First-principles data

When GeSO$_{3}$ (space group P2$_{1}$/m, #11) is calculated with GGA-PBEsol (remark: without LO-TO splitting), the highest optical phonon frequency at Γ is 919 cm^-1.
We ran GGA-PBEsol on TaMo$_{2}$CN$_{2}$ (space group P$\bar{6}$m2, #187) (remark: without LO-TO splitting) and found that its highest optical phonon frequency at Γ is 683 cm^-1.